First-principles data

Task: estimate the HSE06 result for the complex formed by Ge incorporated on the Si sublattice and an O vacancy in alpha-quartz silicon dioxide (total spin moment of 1 μB in the +1 charge state and 0 μB in the 0 charge state, with a metastable structure in the +1 charge state) (remark: one charge is never the lowest (negative U)).
Answer: mass-weighted atomic displacement between the relaxed +1 and 0 charge states 3.66 amu^½ Å and maximum ionic displacement between the +1 and 0 charge states 0.41 angstrom

Q: What does HSE06 give for the complex formed by Al incorporated on the Hf sublattice and Cu in an interstitial position in monoclinic hafnium dioxide (charge +1, spin 1/2, about C1 symmetry, nucleus: Hf with 7 O at 2.04 to 2.22 Å, 3.88 Å from the atom with the most spin)?
A: The site spin magnetisation (Voronoi-cell integration) is 0.003 electrons and the integrated d spin density inside the atomic PAW sphere is 0.002 electrons.